Calculated properties

r2SCAN meta-GGA predicts that a Cl dopant on an O site paired with an interstitial H atom in monoclinic zirconia (P2_1/c) (charge -1, at a 3-fold site of O, C1 symmetry, local vibrational mode: the 3rd highest of 3) has a harmonic vibrational wavenumber of 907 cm^-1, a vibrational wavenumber in the harmonic approximation using a cell with 72 sites and a single k point of 905 cm^-1 and a harmonic frequency ω with an O atom 2.31 Å away from the defect's H labeled as ¹⁸O instead of ¹⁶O of 905 cm^-1.
r²SCAN on HSE06 geometries predicts that a F dopant on a N site paired with a Fe dopant on a Ga site in α-gallium nitride (charge +2, spin 5/2, about Cs symmetry, nucleus: Ga with 4 N at 1.93 to 1.97 Å, 3.1 Å from the atom with the most spin, mean of 2 alike) (remark: the isotropic part lacks core polarization; in a test radical the isotropic part was over 25% off the all-electron value) has a ⁶⁹Ga isotropic hyperfine coupling of 4.93 MHz and an axial hyperfine coupling constant b of ⁶⁹Ga (with A∥ = a + 2b) of 1.27 MHz.
r²SCAN+rVV10 gives the etch step (*Ge)GeCl3 → *GeCl + GeCl2(g) (GeCl2 leaving; once the site has reacted with 2 HCl) on (111)-oriented germanium in which every top surface atom carries one H atom (1.25 nm² cell) (remark: its k-points omit Γ, so the gap may be too wide) a calculated initial thin-slab band gap including surface states of 1.04 eV and a calculated electronic band gap of the thin slab in the transition structure, with surface states included of 0.46 eV.
HSE06 hybrid DFT predicts that amorphous indium gallium zinc oxide (In:Ga:Zn = 3:2:1 in atomic ratio) with interstitial oxygen (mean over sites) (remark: a learned potential made the glass; not checked against measurements; it may sooner change its charge at most sites; a lower hop is often missed) has a lowest single-hop barrier (charge 0, the O-O bond passes to another pair of O) of 1.45 eV.